First-principles data

Task: estimate the PBEsol result for trigonal C3GeSi3Sn (space group No. 156) (+3% biaxial strain in (0001), no Poisson relaxation) (remark: doubtful).
Answer: energy relative to the unstrained cell 22.05 meV/atom

Q: What does PET-OMat-S (machine-learned potential) give for rhombohedral ordered Sc0.5Al0.5N (space group No. 166)?
A: The elastic constant C44 is 129.0 GPa, the Poisson's ratio (Hill average) is 0.233, the longitudinal speed of sound in a polycrystal is 9.860 km/s, the transverse speed of sound in a polycrystal is 5.820 km/s and the elastic Debye temperature is 891.4 K.

Task: estimate the PET-OMat-S (machine-learned potential) result for tetragonal Be12Ti.
Answer: volume 8.6 Å³/atom

Q: What does r2SCAN give for tetragonal ordered Rb0.5K0.5H (space group No. 123)?
A: The density is 2.106 g/cm³, the mean distance to the nearest neighbour is 2.921 Å, the lattice constant a is 4.132 Å, the lattice constant c is 5.848 Å and the mean distance from the K site to its 6 nearest neighbours is 2.922 Å.

Q: What does PBE give for Hf3ZrS8 (space group P2/m) (on the lattice of Hf3TiS8) (remark: doubtful)?
A: The mean electron effective mass is 0.49 m_e.

Task: estimate the PBEsol result for tetragonal As2CuIn3Se2 (space group No. 115) (-3% [110] uniaxial strain).
Answer: energy relative to the unstrained cell 2.839 meV/atom

Q: What does MACE-MPA-0 (machine-learned potential) give for orthorhombic AsS4Ta (space group No. 65) (remark: without LO-TO splitting)?
A: The highest zone-center phonon frequency is 361 cm-1.

Task: estimate the PBE result for trigonal ordered Ga0.5Al0.5N (space group No. 156) (-0.5% (0001) biaxial strain).
Answer: strain normal to the (0001) plane 0.240 %

Q: What does PBE give for tetragonal Co3Fe2Pd3 (space group No. 99)?
A: The net magnetic moment is 1.46 μB/atom.

Task: estimate the PBEsol result for In3La (space group Pm-3m).
Answer: formation energy -0.52 eV/atom
In experiments on In3La (Pm-3m), the formation enthalpy is -49.94 kcal/mol (AuCu3 type, 298 K, DTA).

Q: What does HSE06 give for rhombohedral O6Sc2SnSr (space group No. 155)?
A: The calculated band gap is 2.63 eV.

Task: estimate the PET-MAD-S 1.6 (machine-learned potential) result for tetragonal AlVZn2 (space group No. 123) (-1% (100) biaxial strain).
Answer: lowest optical phonon at the zone centre (negative if imaginary) 170.1 cm⁻¹

Q: What does vdW-DF-cx give for tetragonal ordered Mg0.5Zn0.5O (space group No. 123) (+3% (001) biaxial strain)?
A: The volume is 10.1 Å³/atom.

Task: estimate the PBE result for trigonal GaGe2SbTe5 (space group No. 156).
Answer: density of states within about 0.2 eV of the Fermi level 0.273 states/eV per atom

Q: What does HSE06@PBE give for a 2D slab of ordered In0.75Ga0.25Se (isotropic in-plane strain of +2%) (remark: doubtful)?
A: The electron affinity is 4.24 eV.

Q: What does PET-MAD-S 1.6 (machine-learned potential) give for L10 CuNi (space group P4/mmm) (+1% uniaxial strain along [100])?
A: The lowest optical phonon at the zone centre (negative if imaginary) is 212.6 cm⁻¹.

Task: estimate the PBE result for monoclinic Si4TaV (space group No. 3) (+1% (100) biaxial strain).
Answer: density of states within about 0.4 eV of the Fermi level 0.387 states/eV per atom

Task: estimate the PET-OMAD-S (machine-learned potential) result for rhombohedral Co7Mo3Ti3 (space group No. 160) (-0.75% (11-20) biaxial strain).
Answer: volume 12.2 Å³/atom

Q: What does PBE+U give for trigonal Ag2F18LiMn6 (space group No. 150)?
A: The formation energy is -2.62 eV/atom.

Task: estimate the PBEsol result for HfTiIr4 (space group F-43m).
Answer: density 17.26 g/cm³, mean distance to the nearest neighbour 2.714 Å, lattice constant a 7.263 Å and mean distance from the Hf site to its 16 nearest neighbours 3.045 Å

Q: What does TPSS give for tetragonal BiO6Sr2Ta (space group No. 87)?
A: The calculated smallest direct gap is 2.767 eV.

Task: estimate the PBEsol result for monoclinic ordered Sn0.75Ge0.25O2 (space group No. 3) (+1% [010] uniaxial strain).
Answer: volume 11.3 Å³/atom

Q: What does PET-OMAD-S (machine-learned potential) give for tetragonal barium titanate (space group No. 99) (+1.6% (100) biaxial strain)?
A: The energy relative to the unstrained cell is 4.073 meV/atom and the mean in-plane stress, positive in tension is 3.090 GPa.

Task: estimate the PBE result for a 2D slab of WSe2 (tungsten diselenide).
Answer: electron affinity 3.53 eV